## Y8Si3AsTe4 in R-3m, rhombohedral
r2SCAN+rVV10 results
R at λ = 450 nm: 33 %
R at λ = 550 nm: 35 %
R at λ = 633 nm: 39 %
R at λ = 650 nm: 39 %

## BaPdZn3 in Cmcm
r2SCAN results
R at λ = 450 nm: 57 %
R at λ = 550 nm: 63 %
R at λ = 633 nm: 64 %
R at λ = 650 nm: 64 %

## SrAu8Al4 in I4/mmm, tetragonal
r2SCAN results
R at λ = 450 nm: 63 %
R at λ = 550 nm: 69 %
R at λ = 633 nm: 71 %
R at λ = 650 nm: 72 %

## Ca2MgSn in P4/mmm, tetragonal
r2SCAN results
R at λ = 450 nm: 53 %
R at λ = 550 nm: 54 %
R at λ = 633 nm: 53 %
R at λ = 650 nm: 52 %

## Sc4RhZn2Ga in R-3m
r2SCAN results
R at λ = 450 nm: 41 %
R at λ = 550 nm: 44 %
R at λ = 633 nm: 48 %
R at λ = 650 nm: 48 %

## Sr2Ru2Rh3B4 in Fmmm, orthorhombic
r2SCAN results
R at λ = 450 nm: 38 %
R at λ = 550 nm: 42 %
R at λ = 633 nm: 51 %
R at λ = 650 nm: 51 %

## Ca2Pt3AuSn4 in P-4m2, tetragonal
r2SCAN results
R at λ = 450 nm: 49 %
R at λ = 550 nm: 63 %
R at λ = 633 nm: 64 %
R at λ = 650 nm: 64 %

## Ba2YSnO6 in Fm-3m, cubic
r2SCAN results
R at λ = 450 nm: 9 %
R at λ = 550 nm: 7 %
R at λ = 633 nm: 5 %
R at λ = 650 nm: 4 %

## Nb2Pd8In in C2/m, monoclinic
r2SCAN results
R at λ = 450 nm: 55 %
R at λ = 550 nm: 56 %
R at λ = 633 nm: 57 %
R at λ = 650 nm: 57 %

## NiAs-type AuSn
r2SCAN results
R at λ = 450 nm: 73 %
R at λ = 550 nm: 80 %
R at λ = 633 nm: 81 %
R at λ = 650 nm: 81 %

## NdRhIn in P-62m, hexagonal
r2SCAN results
R at λ = 450 nm: 57 %
R at λ = 550 nm: 52 %
R at λ = 633 nm: 49 %
R at λ = 650 nm: 48 %

## ScTa2Ru3 in P4/mmm, tetragonal
r2SCAN results
R at λ = 450 nm: 52 %
R at λ = 550 nm: 52 %
R at λ = 633 nm: 50 %
R at λ = 650 nm: 50 %

## Ti3In2Al in P4/mmm, tetragonal
r2SCAN results
R at λ = 450 nm: 47 %
R at λ = 550 nm: 49 %
R at λ = 633 nm: 51 %
R at λ = 650 nm: 50 %

## Sn4AsTe7 in P-3m1, trigonal
r2SCAN+rVV10 results
R at λ = 450 nm: 58 %
R at λ = 550 nm: 59 %
R at λ = 633 nm: 61 %
R at λ = 650 nm: 60 %

## Pt6CuZn5 in Immm
r2SCAN results
R at λ = 450 nm: 53 %
R at λ = 550 nm: 57 %
R at λ = 633 nm: 60 %
R at λ = 650 nm: 60 %

## La2Pt4AgSi3 in P-4m2, tetragonal
r2SCAN results
R at λ = 450 nm: 43 %
R at λ = 550 nm: 44 %
R at λ = 633 nm: 49 %
R at λ = 650 nm: 50 %

## V2FeNi in P4/mmm, tetragonal
r2SCAN results
R at λ = 450 nm: 53 %
R at λ = 550 nm: 52 %
R at λ = 633 nm: 53 %
R at λ = 650 nm: 54 %

## KCu4Sb2 in R-3m
r2SCAN results
R at λ = 450 nm: 44 %
R at λ = 550 nm: 43 %
R at λ = 633 nm: 36 %
R at λ = 650 nm: 38 %

## Ti2SbS6 in C2/m, monoclinic
r2SCAN+rVV10 results
R at λ = 450 nm: 26 %
R at λ = 550 nm: 28 %
R at λ = 633 nm: 33 %
R at λ = 650 nm: 34 %

## LaAgSb2 in P4/nmm, tetragonal
r2SCAN+rVV10 results
R at λ = 450 nm: 48 %
R at λ = 550 nm: 43 %
R at λ = 633 nm: 44 %
R at λ = 650 nm: 44 %

## Y4Cu2AgAl in R-3m, rhombohedral
r2SCAN results
R at λ = 450 nm: 40 %
R at λ = 550 nm: 45 %
R at λ = 633 nm: 47 %
R at λ = 650 nm: 48 %

## ζ-V4C3
r2SCAN results
R at λ = 450 nm: 54 %
R at λ = 550 nm: 54 %
R at λ = 633 nm: 58 %
R at λ = 650 nm: 59 %

## La2Ir4ZnSb3 in P-4m2, tetragonal
r2SCAN results
R at λ = 450 nm: 46 %
R at λ = 550 nm: 44 %
R at λ = 633 nm: 46 %
R at λ = 650 nm: 46 %

## SrPdAg4 in F-43m, cubic
r2SCAN results
R at λ = 450 nm: 50 %
R at λ = 550 nm: 63 %
R at λ = 633 nm: 69 %
R at λ = 650 nm: 70 %

## Ti4SiAsN2 in P-6m2, hexagonal
r2SCAN results
R at λ = 450 nm: 54 %
R at λ = 550 nm: 57 %
R at λ = 633 nm: 58 %
R at λ = 650 nm: 57 %

## La4GaCBi in Cmcm, orthorhombic
r2SCAN results
R at λ = 450 nm: 42 %
R at λ = 550 nm: 44 %
R at λ = 633 nm: 45 %
R at λ = 650 nm: 45 %

## Ti5PdZn2 in I4/mmm, tetragonal
r2SCAN results
R at λ = 450 nm: 50 %
R at λ = 550 nm: 48 %
R at λ = 633 nm: 54 %
R at λ = 650 nm: 56 %

## SrMg2Zn2Si2 in R-3m, rhombohedral
r2SCAN results
R at λ = 450 nm: 48 %
R at λ = 550 nm: 52 %
R at λ = 633 nm: 43 %
R at λ = 650 nm: 42 %

## Zr2Rh3Si4 in Cmce, orthorhombic
r2SCAN results
R at λ = 450 nm: 43 %
R at λ = 550 nm: 49 %
R at λ = 633 nm: 52 %
R at λ = 650 nm: 53 %

## Ti4Ga5Al in P4/m, tetragonal
r2SCAN results
R at λ = 450 nm: 49 %
R at λ = 550 nm: 50 %
R at λ = 633 nm: 52 %
R at λ = 650 nm: 52 %

## Ta3W in Immm, orthorhombic
r2SCAN results
R at λ = 450 nm: 49 %
R at λ = 550 nm: 48 %
R at λ = 633 nm: 49 %
R at λ = 650 nm: 50 %

## Zr3N2 in R-3c
r2SCAN results
R at λ = 450 nm: 41 %
R at λ = 550 nm: 39 %
R at λ = 633 nm: 45 %
R at λ = 650 nm: 47 %